| Formula | Symmetry | Functional | Shear modulus μ [GPa] | Tensile modulus [GPa] | measured |
|---|---|---|---|---|---|
| Ag$_{2}$(NO$_{3}$)I | #19 | r²SCAN | 8 | 22 | - |
| Ba$_{2}$LaCu$_{2}$CoO$_{7}$ | #47 | r²SCAN | 59 | 151 | - |
| Sr$_{5}$Bi$_{2}$O$_{2}$ | #123 | r2SCAN+rVV10 | 28 | 70 | - |
| FeCr(PO$_{4}$)$_{2}$ | #11 | r2SCAN+U | 61 | 145 | - |
| CuGa$_{5}$Se$_{8}$ | #5 | r²SCAN | 28 | 70 | - |
| LaCoGeN | #129 | r²SCAN | 32 | 81 | - |
| BiZr$_{2}$O$_{2}$ | #139 | r²SCAN | 72 | 185 | - |
| TaFeSi$_{2}$ | #71 | r²SCAN | 132 | 327 | - |
| Zr$_{3}$S | #63 | r²SCAN | 59 | 152 | - |
| InGaO$_{3}$ | #73 | r²SCAN | 74 | 197 | - |
| Fe$_{3}$Ni$_{8}$ | #65 | r²SCAN | 101 | 261 | - |
| Hf$_{2}$Pt$_{9}$Cd | #123 | r²SCAN | 92 | 245 | - |
| Zr10In3Sb3 | P-62m | r²SCAN | 55 | 141 | - |
| La$_{3}$SnSi | #65 | r2SCAN+rVV10 | 31 | 78 | - |
| Mg$_{3}$RuO$_{6}$ | #148 | r²SCAN | 63 | 165 | - |
| Sc$_{6}$CuAl$_{3}$ | #12 | r²SCAN | 42 | 106 | - |
| Hf5Sn4 | P63/mcm | r²SCAN | 70 | 175 | - |
| In$_{7}$AlSb$_{8}$ | #216 | r²SCAN | 24 | 60 | - |
| ScMoGe | #139 | r²SCAN | 44 | 118 | - |
| LiTaN$_{2}$ | #166 | r²SCAN | 104 | 253 | - |
| Zr$_{3}$CuO | #63 | r²SCAN | 70 | 181 | - |
| AgSi$_{23}$O$_{48}$ | #1 | r²SCAN | 37 | 83 | - |
| α-molybdenum monoboride | - | r²SCAN | 218 | 534 | Young's modulus 345 GPa (α, 298 K) |
| Hf$_{2}$TiN$_{3}$ | #139 | r²SCAN | 168 | 418 | - |